Calculated properties

Formula  Symmetry  Theory  Remark  E_f [eV atom⁻¹]  experiment
Hf₂TiN₂  R3̄m, No. 166  PET-MAD-S 1.6 (machine-learned potential)  -  -1.58  -
HfTi₄NbN₆  P4/mmm, No. 123  optB88-vdW  doubtful: it includes the strain energy of another functional's geometry  -1.91  -
ordered Hf₀.₇₅Zr₀.₂₅N  Pmmm, No. 47  r2SCAN-L  -  -1.87  -
Cs2AuH  R-3m  MS1  -  -0.23  -
AlSb₃S₂Se₄  Cm, No. 8  PBEsol  -  -0.29  -
AuGaS₂  I4̄2m, No. 121  PBEsol  -  -0.38  -
In₃SeS  P2/m, No. 10  HSE06  -  -0.41  -
ZrN  P6̄2m, No. 189  r²SCAN  -  -1.63  ZrN (Fm-3m): formation enthalpy -364.91 kJ/mol (298 K)
TiTaN  P4/mmm, No. 123  LDA  -  -1.36  -
Sr₂GaSi  Amm2, No. 38  MS2  -  -0.43  -
Ti₂CoAl  F4̄3m, No. 216  LDA  -  -0.28  -
AlZr₃  Pmm2, No. 25  MS1  -  -0.18  -
Li₂CdSiSe₃Te  Cm, No. 8  optB88-vdW  doubtful: it includes the strain energy of another functional's geometry  -0.76  -
HfRuCu₄  F4̄3m, No. 216  SOGGA11  -  -0.06  -
LiScAuTl  F-43m  LDA  -  -0.60  -
ordered Cs₀.₅K₀.₅H  R3m, No. 160  AM05  doubtful: it includes the strain energy of another functional's geometry  -0.12  -
Zr₄C₂SbTe  P6̄m2, No. 187  r²SCAN  -  -1.01  -
Mg3Zn3S2Se4  Cm  HSE06  -  -1.17  -
CaPd₂Zn₂  I4/mmm, No. 139  PBEsol  -  -0.50  -
BeHg3S4  P-43m  PBEsol  -  -0.39  -
Cd₆S₃Se₂Te  C2/m, No. 12  LDA  doubtful: it includes the strain energy of another functional's geometry  -0.45  -
PbCd₄Te₂Se₃  Cm, No. 8  WC  doubtful: it includes the strain energy of another functional's geometry  -0.41  -
LaPtBi₂  P4/nmm, No. 129  r²SCAN  -  -0.78  -
A15 Zr₃Au  -  WC  doubtful: it includes the strain energy of another functional's geometry  -0.40  -
ordered Ga₀.₅Al₀.₅Sb  R3m, No. 160  WC  doubtful: it includes the strain energy of another functional's geometry  -0.13  -
TaRuCoZn  F4̄3m, No. 216  HSE06  -  -0.30  -
SrZrCo₂  P4/mmm, No. 123  MACE-MPA-0 (machine-learned potential)  -  0.10  -
YFe₂SiP  I4mm, No. 107  r²SCAN  -  -0.74  -
CaScCu2Sn2  P-3m1  MACE-MPA-0 (machine-learned potential)  -  -0.49  -
InAl₂GaBAs₅  Cm, No. 8  PBEsol  -  -0.18  -
BiSeO  I4/mmm, No. 139  PBEsol  -  -0.81  -
Na₂Ag₃F₄Br  Cm, No. 8  r²SCAN  -  -1.66  -